DFT results

ZrPd6Sb (P4/mmm) by r²SCAN => ε2 at 3 eV excluding the intraband (Drude) term 17, ε2 at 5 eV excluding the intraband (Drude) term 8.9
titanium disilicide (Pnma, no. 62) by r²SCAN => ε2 at 0.5 eV excluding the intraband (Drude) term 51, ε2 at 0.75 eV excluding the intraband (Drude) term 43, ε2 at 1 eV excluding the intraband (Drude) term 38, ε2 at 1.25 eV excluding the intraband (Drude) term 35, ε2 at 1.5 eV excluding the intraband (Drude) term 31, ε2 at 2 eV excluding the intraband (Drude) term 26
CaYAu3 (Cmcm, no. 63) by r²SCAN => ε2 at 3 eV excluding the intraband (Drude) term 5.9, ε2 at 5 eV excluding the intraband (Drude) term 6.1
LaAgO3 (R-3c) by r²SCAN => ε2 at 0.5 eV excluding the intraband (Drude) term 23, ε2 at 0.75 eV excluding the intraband (Drude) term 9.8, ε2 at 1 eV excluding the intraband (Drude) term 11, ε2 at 1.25 eV excluding the intraband (Drude) term 11, ε2 at 1.5 eV excluding the intraband (Drude) term 8.7, ε2 at 2 eV excluding the intraband (Drude) term 3.4
D03 Fe3Co (Fm-3m) by r²SCAN => ε2 at 0.5 eV excluding the intraband (Drude) term 27, ε2 at 0.75 eV excluding the intraband (Drude) term 23, ε2 at 1 eV excluding the intraband (Drude) term 22, ε2 at 1.25 eV excluding the intraband (Drude) term 23, ε2 at 1.5 eV excluding the intraband (Drude) term 24, ε2 at 2 eV excluding the intraband (Drude) term 21
Pd3Ga7 (Im-3m, no. 229) by r²SCAN => ε2 at 3 eV excluding the intraband (Drude) term 16, ε2 at 5 eV excluding the intraband (Drude) term 5.8
La2N (P-3m1, no. 164) by r²SCAN+rVV10 => ε2 at 3 eV excluding the intraband (Drude) term 4.0, ε2 at 5 eV excluding the intraband (Drude) term 6.0
Ba4Pd3Pt (Pmm2) by r²SCAN => ε2 at 0.5 eV excluding the intraband (Drude) term 31, ε2 at 0.75 eV excluding the intraband (Drude) term 24, ε2 at 1 eV excluding the intraband (Drude) term 23, ε2 at 1.25 eV excluding the intraband (Drude) term 22, ε2 at 1.5 eV excluding the intraband (Drude) term 16, ε2 at 2 eV excluding the intraband (Drude) term 11
carbon (Fmmm, no. 69) by r²SCAN+rVV10 => ε2 at 0.5 eV excluding the intraband (Drude) term 15, ε2 at 0.75 eV excluding the intraband (Drude) term 12, ε2 at 1 eV excluding the intraband (Drude) term 9.7, ε2 at 1.25 eV excluding the intraband (Drude) term 8.0, ε2 at 1.5 eV excluding the intraband (Drude) term 6.9, ε2 at 2 eV excluding the intraband (Drude) term 5.7
ErH3 (P-3c1) by r²SCAN => ε2 at 3 eV excluding the intraband (Drude) term 7.6, ε2 at 5 eV excluding the intraband (Drude) term 6.5
MoCoRu2 (P4/mmm, no. 123) by r²SCAN => ε2 at 0.5 eV excluding the intraband (Drude) term 105, ε2 at 0.75 eV excluding the intraband (Drude) term 87, ε2 at 1 eV excluding the intraband (Drude) term 86, ε2 at 1.25 eV excluding the intraband (Drude) term 73, ε2 at 1.5 eV excluding the intraband (Drude) term 64, ε2 at 2 eV excluding the intraband (Drude) term 50
Sc6Mo7 (R-3m, no. 166) by r²SCAN => ε2 at 0.5 eV excluding the intraband (Drude) term 119, ε2 at 0.75 eV excluding the intraband (Drude) term 79, ε2 at 1 eV excluding the intraband (Drude) term 52, ε2 at 1.25 eV excluding the intraband (Drude) term 35, ε2 at 1.5 eV excluding the intraband (Drude) term 28, ε2 at 2 eV excluding the intraband (Drude) term 23
LaPdPtSi2 (P4/nmm, no. 129) by r²SCAN => ε2 at 3 eV excluding the intraband (Drude) term 10, ε2 at 5 eV excluding the intraband (Drude) term 7.8
CuSnP (P-6m2, no. 187) by r²SCAN => ε2 at 0.5 eV excluding the intraband (Drude) term 13, ε2 at 0.75 eV excluding the intraband (Drude) term 6.9, ε2 at 1 eV excluding the intraband (Drude) term 4.2, ε2 at 1.25 eV excluding the intraband (Drude) term 4.4, ε2 at 1.5 eV excluding the intraband (Drude) term 7.5, ε2 at 2 eV excluding the intraband (Drude) term 52
Zr2CoRu (Fm-3m, no. 225) by r²SCAN => ε2 at 0.5 eV excluding the intraband (Drude) term 39, ε2 at 0.75 eV excluding the intraband (Drude) term 24, ε2 at 1 eV excluding the intraband (Drude) term 25, ε2 at 1.25 eV excluding the intraband (Drude) term 20, ε2 at 1.5 eV excluding the intraband (Drude) term 17, ε2 at 2 eV excluding the intraband (Drude) term 17
Ti4MoBi (C2/m, no. 12) by r²SCAN => ε2 at 3 eV excluding the intraband (Drude) term 21, ε2 at 5 eV excluding the intraband (Drude) term 9.6